Simulation summary

O3Ti2, (11-20) film, thickness ≈ 8 Å, Se substituted for the outermost O
functional: LDA
work function Φ: 4.82 eV

AuBaGe, (11-20) film, approximately 9 Å thick, indexed in the ordered unit cell, with Sr on the outermost Ba sites
functional: TM
work function Φ: 3.53 eV

Al5Ir4Rh(110) slab (space group P4/mmm, #123), thickness t = 4.2 Å
functional: PBEsol
work function Φ: 5.04 eV

ZrTiTe3 (space group P21/m), (010) surface, 9.5 Å film
functional: LDA
work function Φ: 4.65 eV

Co2Pt, (001) film, thickness: approx. 11 Å
functional: HISS
remark: doubtful: the run may have ended in a false, metastable or unconverged electronic or spin state
work function Φ: 4.92 eV

BrCr2ITe2 (space group Pmm2, #25), sheet, 1-layer-thick film
functional: r2SCAN+D3(BJ)
remark: doubtful
work function Φ: 5.79 eV

AuBaSn(11-20) slab (space group P6_3/mmc, #194), thickness t = 7.0 Å
functional: r2SCAN+SOC
work function Φ: 3.37 eV

Au3La3Mg2Sn(010) slab (space group Amm2, #38), thickness t = 19.6 Å
functional: BEEF-vdW
work function Φ: 3.28 eV

IrPtZr4(101) slab (space group P4/mcc, #124), thickness t = 8.4 Å
functional: optB88-vdW
work function Φ: 3.30 eV

eta-AuSn4(010) slab (space group Ccce, #68), thickness t = 17.6 Å
functional: PBEsol
work function Φ: 4.08 eV

PtTa(110) slab (space group P4/mmm, #123), thickness t = 9.9 Å
functional: r²SCAN
work function Φ: 4.55 eV

Mg4Sr5Zn(101) slab (space group P4/mmm, #123), thickness t = 15.9 Å
functional: PBEsol
work function Φ: 2.87 eV

CGa2Ti6(111) slab (space group Fm-3m, #225), thickness t = 4.7 Å
functional: r²SCAN
remark: doubtful
work function Φ: 4.07 eV

GaMg2(10-11) slab (space group P6_3/mmc, #194), thickness t = 10.6 Å
functional: v2-sregTM
remark: doubtful
work function Φ: 3.88 eV

Ag5Al2(10-11) slab (space group R-3m, #166), thickness t = 10.0 Å
functional: vdW-DF3-opt1
remark: doubtful: the cells may differ in a second way, such as a distortion that only some of them made, so their differences needn't come from the stated change
work function Φ: 4.54 eV

AuBiSn2(11-20) slab (space group R-3m, #166), thickness t = 8.5 Å
functional: r²SCAN
work function Φ: 4.30 eV

Mg4Zn3(0001) slab (space group P6_3/m, #176), thickness t = 9.2 Å
functional: r2SCAN+D3(BJ)-ATM
work function Φ: 3.89 eV

IrMn5(10-10) slab (space group P-62m, #189), thickness t = 3.8 Å
functional: LDA
remark: doubtful
work function Φ: 4.02 eV

AsTiV(100) slab (space group P4/nmm, #129), thickness t = 10.6 Å
functional: LDA
work function Φ: 4.23 eV

Cr2TaW(110) slab (space group Fm-3m, #225), thickness t = 4.3 Å
functional: MGGAC
work function Φ: 4.63 eV

Al6Au3Sr2(10-10) slab (space group P-62m, #189), thickness t = 6.9 Å
functional: vdW-DF2
work function Φ: 2.98 eV

C6Ti3V2Zr(100) slab (space group C2/m, #12), thickness t = 13.7 Å
functional: HSE06
work function Φ: 4.27 eV

Pt2RhZn(11-20) slab (space group R-3m, #166), thickness t = 9.6 Å
functional: PBEsol
work function Φ: 4.86 eV

CoPtCuAl5 (space group P4mm), (110) surface, 10.0 Å film
functional: PBEsol
work function Φ: 4.70 eV